Simulation summary

r2SCAN+rVV10 gives a surface Ru atom (bonded to 6 Al and 4 Ru, and to W of the adsorbate; 0.1 Å above the adsorbate-free surface's top heavy atom) beside reacted WF6 (split into F4W (on Al and Ru) and 2 × F (on Al and Ru)) on clean RuAl(110) surface (coverage 1.00 per nm²) (remark: other products may be lower) a shortest bond length Ru-Al of 2.55 Å, a longest bond length Ru-Al of 2.68 Å, a shortest bond length Ru-Ru of 2.97 Å, a longest bond length Ru-Ru of 3.02 Å and a bond length Ru-W (to the adsorbate) of 2.28 Å.